DFT results

At the r2SCAN+rVV10 level, an F atom (bonded to Ir of the surface) of reacted SF4 (split into F3S (on Ir) and F (on Ir)) on clean Ir(111) surface (surface coverage 0.98 nm⁻²) (remark: other products may be lower) shows a bond length F-Ir (to the surface) of 1.94 Å and a height above the adsorbate-free surface's top heavy atom of 2.0 Å.